- CdHgSe2 in Pmn21, (100) surface, 11.0 Å film: DFT (r2SCAN) electron affinity (EA) 4.53 eV
- trigonal VSe$_2$ in P$\bar{3}$m1, No. 164, Cl atom occupying a Se lattice site, doped at 1 in 16, biaxially strained by +1.5% in the (0001) plane: DFT (r2SCAN) (remark: doubtful: it includes the strain energy of another functional's geometry) substitution energy -1.23 eV
- 2H-SnS2 in P-3m1: PBEsol+D3(BJ) V/N 21.1 A^3/atom
- monoclinic WMoO$_4$ in Cm, No. 8, isolated sheet, number of layers: 2: DFT (PBE) IP 6.45 eV
- orthorhombic W$_2$Co$_5$Mo in Cmmm, No. 65: DFT (PBEsol) ΔE$_f$ 0.03 eV/atom
- hexagonal Co$_3$Ge$_2$ in P$\bar{6}$m2, No. 187, (11$\bar{2}$0) surface, t$_{film}$ = 7.9 Å: DFT (PBE) WF 4.80 eV
- Mo4Se7S in R3m, sheet, 1 layer: HSE06@PBE computed smallest direct gap 1.927 eV
- orthorhombic CdHg$_3$Te$_4$ in Pmm2, No. 25, neutral Hg-site vacancy (site 2 of 4), 32-site supercell, all Δμ = 0 relative to the elemental phases: r2SCAN+rVV10+SOC (remark: doubtful: it includes the strain energy of another functional's geometry) energy of formation 1.37 eV